DFT results

Ca₃Fe₄Mo₆O₂₄ [#2] was studied in r2SCAN+U shifted to the HSE06 gap, where its refractive index at 589 nm (at 45° from b) equals 2.01, its refractive index at 589 nm (at 50° from a) equals 2.25 and its refractive index at 589 nm (at 49° from b) equals 2.33. Within r2SCAN+rVV10 shifted to the HSE06 gap, C11H15CuN3O5 [P-1] is found to have a refractive index at 589 nm (at 34° from a) of 1.52, a refractive index at 589 nm (at 55° from b) of 1.79 and a refractive index at 589 nm (at 32° from c) of 1.95. K₂PbP₂O₇ [#2] was studied in r2SCAN shifted to the HSE06 gap with spin–orbit coupling, where its refractive index at 589 nm (at 10° from c) equals 1.72, its refractive index at 589 nm (at 20° from a) equals 1.75 and its refractive index at 589 nm (at 33° from b) equals 1.76. La₃CuSe₆ [#11] was studied in r2SCAN+rVV10 shifted to the HSE06 gap, where its refractive index at 589 nm (nearly perpendicular to the bc plane) equals 2.93, its refractive index at 589 nm (at 6° from c) equals 2.98 and its refractive index at 589 nm (along b) equals 6.79. Tl2(OH)Br [P21/m] was studied in r2SCAN+rVV10 shifted to the HSE06 gap, where its refractive index at 589 nm (at 26° from a) equals 2.44, its refractive index at 589 nm (along b) equals 2.54 and its refractive index at 589 nm (at 10° from c) equals 2.59. RbAgZnCl₄ [#11] was studied in r2SCAN+rVV10 shifted to the HSE06 gap, where its refractive index at 589 nm (along b) equals 1.75, its refractive index at 589 nm (at 43° from a) equals 1.76 and its refractive index at 589 nm (at 25° from c) equals 1.79. Within r2SCAN+rVV10 shifted to the HSE06 gap, Na₃Bi₃US₈ [#166] is found to have a refractive index at 589 nm (across c) of 2.79 and a refractive index at 589 nm (along c) of 2.49. Within r2SCAN shifted to the HSE06 gap, Li2YPuS4 [P2/m] is found to have a refractive index at 589 nm (nearly perpendicular to the bc plane) of 2.45, a refractive index at 589 nm (along b) of 2.82 and a refractive index at 589 nm (at 8° from c) of 2.81. Na₂NpF₈ [#139] was studied in r2SCAN shifted to the HSE06 gap, where its refractive index at 589 nm (across c) equals 1.62 and its refractive index at 589 nm (along c) equals 1.67. ZnF₂·4H₂O [#29] was studied in r2SCAN+rVV10 shifted to the HSE06 gap, where its refractive index at 589 nm (along a) equals 1.47, its refractive index at 589 nm (along b) equals 1.45 and its refractive index at 589 nm (along c) equals 1.46. In experiments on ZnF2(H2O)4 (phase not stated), the refractive index is 1.46 (at 589 nm, least principal value) and the refractive index is 1.47 (at 589 nm, greatest principal value). Ba₂BiAlO₆ [#166] was studied in r2SCAN shifted to the HSE06 gap, where its refractive index at 589 nm (across c) equals 2.10 and its refractive index at 589 nm (along c) equals 2.11. Within r2SCAN+U shifted to the HSE06 gap, TlFe(AsO₄)₂ [#119] is found to have a refractive index at 589 nm (across c) of 2.11 and a refractive index at 589 nm (along c) of 2.22. Mn5O8 [R-3m] was studied in r2SCAN+U shifted to the HSE06 gap, where its refractive index at 589 nm (across c) equals 2.90 and its refractive index at 589 nm (along c) equals 2.35. Na₂Pb₂InBr₇ [#44] was studied in r2SCAN shifted to the HSE06 gap with spin–orbit coupling, where its refractive index at 589 nm (along a) equals 2.37, its refractive index at 589 nm (along b) equals 2.24 and its refractive index at 589 nm (along c) equals 2.45. Within r2SCAN+rVV10 shifted to the HSE06 gap, Mg(H₂PO₄)₂·4H₂O [#2] is found to have a refractive index at 589 nm (at 39° from c) of 1.50, a refractive index at 589 nm (at 31° from a) of 1.51 and a refractive index at 589 nm (at 45° from b) of 1.54. Within r2SCAN+rVV10 shifted to the HSE06 gap, AgTe₃I [#53] is found to have a refractive index at 589 nm (along a) of 3.79, a refractive index at 589 nm (along b) of 3.16 and a refractive index at 589 nm (along c) of 4.32. Within r2SCAN shifted to the HSE06 gap, BaCu₂(PO₄)₂ [#2] is found to have a refractive index at 589 nm (at 32° from a) of 1.69, a refractive index at 589 nm (at 34° from c) of 1.70 and a refractive index at 589 nm (at 59° from b) of 1.74. TlGeSbO6 [P-31c] was studied in r2SCAN shifted to the HSE06 gap, where its refractive index at 589 nm (across c) equals 2.17 and its refractive index at 589 nm (along c) equals 2.20. Within r2SCAN+rVV10 shifted to the HSE06 gap, C₁₈H₁₁BF₂N₂O₂ [#4] is found to have a refractive index at 589 nm (at 24° from a) of 1.62, a refractive index at 589 nm (along b) of 2.78 and a refractive index at 589 nm (at 28° from c) of 2.81. C₁₅H₁₇NO₂S [#2] was studied in r2SCAN+rVV10 shifted to the HSE06 gap, where its refractive index at 589 nm (at 25° from b) equals 1.62, its refractive index at 589 nm (at 43° from a) equals 1.84 and its refractive index at 589 nm (at 40° from c) equals 1.89. Within r2SCAN shifted to the HSE06 gap with spin–orbit coupling, NaPbYF6 [P42nm] is found to have a refractive index at 589 nm (across c) of 1.55 and a refractive index at 589 nm (along c) of 1.58. Tl3Dy2AcTe6 [C2/m] was studied in r2SCAN+rVV10 shifted to the HSE06 gap, where its refractive index at 589 nm (along b) equals 3.38, its refractive index at 589 nm (at 8° from a) equals 3.38 and its refractive index at 589 nm (nearly perpendicular to the ab plane) equals 3.45. Within r2SCAN+rVV10 shifted to the HSE06 gap, C₁₆H₃₈I₂N₄O₂ [#2] is found to have a refractive index at 589 nm (at 34° from b) of 1.66, a refractive index at 589 nm (at 38° from a) of 1.71 and a refractive index at 589 nm (at 44° from c) of 1.75. Within r2SCAN+rVV10 shifted to the HSE06 gap, C₄H₁₂GaNO [#14] is found to have a refractive index at 589 nm (at 29° from a) of 1.58, a refractive index at 589 nm (at 38° from c) of 1.61 and a refractive index at 589 nm (along b) of 1.64.